{"formula": "orthorhombic CSi7", "sg": "#38", "xc": "PET-OMAD-S (machine-learned potential)", "Voigt–Reuss–Hill shear modulus [GPa]": 59.37, "Hill Young's modulus EH [GPa]": 148.7, "Hill-averaged Poisson ratio": 0.252, "Vickers hardness (empirical model) [GPa]": 8.965, "vL (polycrystal) [km s⁻¹]": 8.447, "transverse acoustic velocity vT in polycrystalline form [km s⁻¹]": 4.862}
{"formula": "orthorhombic Sc2AlP", "sg": "#63", "xc": "PET-OMat-S (machine-learned potential)", "volume per atom [A^3/atom]": 20}
{"formula": "HgZn4S3Te2", "sg": "Imm2", "xc": "DFT-PBEsol", "formation enthalpy [eV atom⁻¹]": -0.5}
{"formula": "tetragonal Ta2WRu2", "sg": "#107", "case": "in the unit cell of Ta2WMo2", "xc": "DFT-HSE06", "computed Eg [eV]": 0.0}
{"formula": "tetragonal HfIr5Al4", "sg": "#123", "xc": "DFT-HSE06", "electronic density of states near the Fermi level (within about 0.2 eV) [states/eV per atom]": 0.138}
{"formula": "tetragonal Ag2Zn", "sg": "#139", "case": "+1.2% biaxial strain parallel to (100)", "xc": "optB88-vdW", "volume per atom [A^3/atom]": 17}
{"formula": "trigonal Mo3Cu2Al3", "sg": "#156", "xc": "revTPSS", "computed Eg [eV]": 0.0}
{"formula": "trigonal ordered InP0.5As0.5", "sg": "#156", "case": "+1.2% biaxial strain parallel to (0001)", "xc": "GFN1-xTB (tight binding)", "volume per atom [A^3/atom]": 28}
{"formula": "Nb7W", "sg": "I4/mmm", "xc": "PET-MAD-S 1.6 (machine-learned potential)", "volume per atom [A^3/atom]": 18}
{"formula": "rhombohedral ordered Si0.5Ge0.25Sn0.25", "sg": "#160", "case": "4 GPa", "xc": "DFT-r2SCAN", "remark": "doubtful: the gap is so narrow that the bands may be crossed or inverted", "computed direct band gap [eV]": 0.370}
{"formula": "CaSc2O4", "sg": "Fd-3m", "xc": "v2-sregTM", "average electron effective mass [m0]": 0.86}
{"formula": "tetragonal V4RhAu3", "sg": "#139", "case": "in the unit cell of Ta4RhAu3", "xc": "SevenNet-0 (machine-learned potential)", "remark": "doubtful: it relaxed to a cell whose proportions differ from the given one's by over 8%; without LO-TO splitting", "highest phonon wavenumber at q = 0 (without LO–TO splitting) [cm-1]": 121}
{"formula": "trigonal ordered TiTa0.5Nb1.5", "sg": "#156", "xc": "DFT-PBEsol", "bulk modulus B [GPa]": 162}
{"formula": "cubic TaRuAs", "sg": "#216", "case": "+1.5% biaxial strain parallel to (111)", "xc": "DFT-r2SCAN", "computed direct band gap [eV]": 0.977}
{"formula": "chalcopyrite AgAlSe2", "xc": "DFT-PBEsol", "formation enthalpy [eV atom⁻¹]": -0.6}
{"formula": "tetragonal MnFeCoNi", "sg": "#119", "lab value": "MnFeCoNi (fcc, Fm-3m): saturation moment per atom 0.19 μB (as-cast, not at 0 K)", "xc": "TASK", "net magnetization [μ_B/atom]": 2.2}